{"compound": "a-SiO2 (4.1 OH/nm²)", "system": "reaction O-H* + Ru(C6H6)(chd) → O-Ru(C6H6)(chd·H)* (Ru(C6H6)(chd) = (benzene)(1,3-cyclohexadiene)ruthenium) at a full inhibitor layer of (dimethylamino)trimethylsilane (bound by SiMe3(NMe2) + H* → SiC3H9* + C2H7N; 2.8 per nm²), less one molecule per cell,, 1.45 nm² periodic slab model", "method": "r2SCAN+rVV10", "remark": "not checked against measurements; one patch of a glass that a learned potential made; the slab has a lower form", "reaction energy from the separated reactants to the adsorbed products [eV]": -0.07}
{"compound": "melt-quenched amorphous InGaZnO4 (quench rate 3 K/ps)", "system": "O atom (bonded to 2 In and 2 Ga; to 2 In and 1 Ga without the defect; 3.32 Å from the defect) at an O vacancy holding one H (charge -1; as H on metal; the missing O was bonded to 1 In and 2 Ga; nearest metals Ga at 1.6 Å, In at 1.6 Å, Ga at 2.2 Å, In at 3.1 Å and Ga at 3.6 Å)", "method": "DFT-r2SCAN", "remark": "such values missed their lab check; a learned potential made the glass; metals trap two of the electrons, and in HSE06 such forms are almost never as stable as charge +1", "electric quadrupole coupling constant C_Q of the O-17 nucleus [MHz]": -2.80, "asymmetry parameter of the nuclear quadrupole interaction": 0.43}
{"compound": "bare Ru(0001) surface", "system": "ordered monolayer of the alcohol C18H38O (R-OH → RO* + ½ H2, R = octadecyl), surface density 3.97 molecules per nm², 1 in each cell", "method": "rev-vdW-DF2", "number of gauche defects in the chains [per cell]": 0, "number of adsorbate–surface bonds averaged over the molecules [per molecule]": 3, "mean bonding distance between oxygen in the molecule and ruthenium in the surface [angstrom]": 2.18}
{"compound": "hydroxylated monoclinic HfO2(001) surface (7.6 bridging OH/nm²)", "system": "surface O atom (bonded to 2 Hf, and to Ta of the adsorbate; 0.1 Å above the adsorbate-free surface's top heavy atom; one of 2 alike) beside the adsorbed product of the step O-H* + TaCl5 → O-TaCl4* + HCl, θ = 0.95 nm⁻²", "method": "r2SCAN ΔSCF on r2SCAN+rVV10 geometries", "remark": "its lab check passed, but had no case like this; the product may have lower forms", "BE(O 1s) relative to E_vac of the surface prior to adsorption (single-line experimental calibration) [eV]": 535.54, "EB(O 1s) − EB(substrate O 1s) [eV]": 0.24, "initial-state component of the O 1s binding energy shift with respect to the substrate line [eV]": 0.36, "screening component of the substrate-referenced oxygen 1s binding-energy shift [eV]": -0.12}
{"compound": "c-silicon", "system": "substitutional Ni atom (Ni_Si), charge -1, spin 1/2, about Cs symmetry, nucleus: Si with 1 Ni at 2.24 Å and 3 Si at 2.30 to 2.38 Å, 2.24 Å from the atom with the most spin", "method": "DFT-HSE06", "remark": "not the lowest state that a search found; the ground state is unsure; the isotropic part lacks core polarization", "weakest principal silicon-29 hyperfine coupling [MHz]": 12.5, "middle principal silicon-29 HFC value by magnitude [MHz]": 13.8, "largest-magnitude principal component of A(²⁹Si) [MHz]": 16.6}